Computed values

TiVCr2C2 [P4mm] / SevenNet-0 (machine-learned potential) / formation energy -0.52 eV per atom
Lu2InGaO6 [R3, #146] / PBEsol / formation energy -2.65 eV per atom
NbMoV2S8 [Pmmm, #47] / PBE / formation energy -0.69 eV per atom
Mg2Co3Pd3C2 [P-4m2, #115] / PBEsol / formation energy -0.08 eV per atom
ScGaN2 [R-3m, #166] / PBEsol / formation energy -1.10 eV per atom
LiSrAlF6 [P-31c] / PBE / formation energy -3.59 eV per atom
NbFeCo3Cu3 [P-4m2, #115] / PBEsol / formation energy 0.05 eV per atom
Sn5C4Ge [Imm2, #44] / PBEsol / formation energy 0.73 eV per atom
MnVC2 [Amm2, #38] / PW91 (remark: doubtful: it includes the strain energy of another functional's geometry) / formation energy 0.22 eV per atom
AgAl5Te8 [F-43m] / RPBE / formation energy -0.38 eV per atom
BaSrNiBiO6 [F-43m, #216] / PBE (remark: doubtful: it includes the strain energy of another functional's geometry) / formation energy -1.62 eV per atom
NbWS4 [P-6m2, #187] / LDA (remark: doubtful: it includes the strain energy of another functional's geometry) / formation energy -1.12 eV per atom
Nb2GeS [Imm2, #44] / PBE (remark: doubtful: it includes the strain energy of another functional's geometry) / formation energy -0.66 eV per atom
TiTlAlAs2 [P-4m2, #115] / rSCAN (remark: doubtful: it includes the strain energy of another functional's geometry) / formation energy -0.30 eV per atom
GeY2Te4 [I-4m2] / r2SCAN / formation energy -1.13 eV per atom
TiTaSi2 [Pm] / PBE / formation energy -0.39 eV per atom
Cd5ZnS5Se [P2, #3] / SevenNet-l3i5 (machine-learned potential) / formation energy -0.66 eV per atom
MoSi2 [Fm-3m] / PBE / formation energy 0.35 eV per atom; vs experiment: MoSi2 (tetragonal, I4/mmm): formation enthalpy = -131.8 kJ/mol (298 K)
BaSnNCl [R3m, #160] / PBE+D3(BJ) / formation energy -0.90 eV per atom
molybdenum monoarsenide (MoAs) [I4_1md, #109] / PET-OMAD-S (machine-learned potential) / formation energy -0.25 eV per atom
CaGe2 [I4/mmm] / PBE / formation energy -0.30 eV per atom
WMoN2 [P3m1, #156], P3m1-ordered, unlike-pair fraction 6% / SCAN (remark: doubtful: it includes the strain energy of another functional's geometry) / formation energy -0.36 eV per atom
TbGaAs [P-6m2, #187] / MACE-MPA-0 (machine-learned potential) / formation energy -0.69 eV per atom
Na4CaCS [P-6m2, #187] / optB88-vdW (remark: doubtful: it includes the strain energy of another functional's geometry) / formation energy -0.12 eV per atom